[sX-LDA] (100)-oriented Ag2HgSI2 surface (Cmc21), t_film = 20.3 Å: calculated band gap = 2.27 eV
[r2SCAN] Sr8PtBi5 (I-4), neutral Pt-on-Bi antisite (site 1 of 2), 28-atom cell, from the pure elements: defect formation energy = 0.71 eV
[PBEsol] RbK4F5 (C2/m), (100) surface, 11.0 Å film: surface energy = 0.56 J/m2
[PBEsol] Ca2Pd2Ga (C2/c), (010) surface, 5.6 Å film: work function = 3.19 eV
[HSE06] Pb4Sn3S5Se2 (Cm), neutral S_{Pb} center (site 1 of 4), 42 atoms per supercell: calculated gap between filled and empty levels = 0.000 eV
[r2SCAN+D3(BJ)] Zr4ZnInC2 (P-6m2), (11-20) surface, 6.6 Å film: surface energy = 2.10 J/m2
[PBEsol] WMnRu2 (Fm-3m): density of states within about 0.4 eV of the Fermi level = 0.592 states/eV per atom, spin polarisation near the Fermi level = 20.12 %, largest spin moment on one atom = 3.530 μB
[r2SCAN] Ca4IrO6 (R-3c), La substituting for Ca (8-fold site), 1 in 16: lattice constant a = 9.376 Å, lattice constant c = 11.18 Å, mean distance from the doped site to its 8 nearest neighbours = 2.539 Å, change in volume per atom = 1.150 %
[PBEsol] Rb2Li4Ac2Bi3Sb (Cm): hole mass (harmonic mean over directions) = 0.206 m_e, shear modulus (Hill average) = 18.12 GPa, Young's modulus (Hill average) = 43.11 GPa, highest zone-centre vibration of the computed cell = 343.7 cm⁻¹, energy of mixing from RbLi2AcBi2 and RbLi2AcSb2 in the P-3m1 structure = 0.720 meV/atom, Poisson's ratio (Hill average) = 0.189
[PET-OMat-S (machine-learned potential)] MnGaGe (P4/nmm), As_{Ge} center, site fraction 1/8: substitution energy = 0.08 eV
[PET-OMat-S (machine-learned potential)] Ca4Cu3NiSi8 (C2/m): volume = 18.3 Å³/atom
[TM] RuPt9Pd2 (P4/mmm), Au substituting for Pt (site 1 of 4), 1 in 18 (remark: doubtful: it includes the strain energy of another functional's geometry): substitution energy = 0.63 eV
[HSE06] Li2H4O2BrI (Pmm2), neutral V_{H} center (site 1 of 2), 40-site supercell, all Δμ = 0 relative to the elemental phases: defect formation energy = 2.39 eV
[PBEsol] InSb2S4F, As substituting for Sb (5-fold site) in a sheet, 1 in 8: substitution energy = 0.30 eV
[r2SCAN+rVV10] BaGa4O7 (Pmn21), Cd substituting for Ga (site 1 of 2), 1 in 16: net spin moment of the cell = 1 μB, largest spin moment on one atom = 0.466 μB
[HSE06] Rh7Co2 (P-31m), (0001) surface, 12.8 Å film (remark: not the ground state): work function = 4.93 eV